Simulation summary

According to B3LYP-D4/C-PCM with 12 explicit outer waters, [Sc(SO4)2(H2O)4]⁻(aq) (pentagonal bipyramidal, singlet, ligand bound by 3 sulfuryl O; ligand, in any protonation state: sulfate) has a mean bond length from Sc to the ligand's sulfuryl O of 2.158 Å, a mean bond length from Sc to water of 2.208 Å, a number of hydrogen bonds donated to the outer waters of 5 and a number of hydrogen bonds accepted from the outer waters of 11.
According to r2SCAN meta-GGA, an O atom (bonded to 2 In and 2 Zn; 3.19 Å from the defect) at an O vacancy holding one H (charge +1; as H on metal; the missing O was bonded to 1 In, 2 Ga and 1 Zn; nearest metals Ga at 1.8 Å, Zn at 2.2 Å, In at 2.4 Å, Ga at 3.1 Å and Zn at 3.5 Å) in amorphous In-Ga-Zn-O (In:Ga:Zn = 2:3:1) (remark: not checked against measurements; a learned potential made the glass; includes a lasting rearrangement of the glass; without the cell's charged background, about 0.2 eV higher per unit of positive charge; with the core hole its sign may differ) has an initial-state O 1s binding-energy shift (relative to its element's mean in the defect-free film) of -0.24 eV and an initial-state O 1s binding-energy shift (relative to the same atom without the defect) of 0.04 eV.